DFT results

Within LAK on r²SCAN geometries, an O atom (bonded to 2 In and 1 Ga; to 3 In and 1 Ga without the defect; 3.06 Å from the defect) at an O vacancy (charge 0; the missing O was bonded to 2 In and 1 Ga; nearest metals In at 1.7 Å, In at 1.8 Å, Ga at 2.2 Å, Ga at 2.9 Å and In at 3.4 Å) in a-InGaZnO4 (low density, 5.24 g/cc) (remark: such values missed their lab check; a learned potential made the glass) is found to have a quadrupole coupling C_Q of ¹⁷O of 4.56 MHz.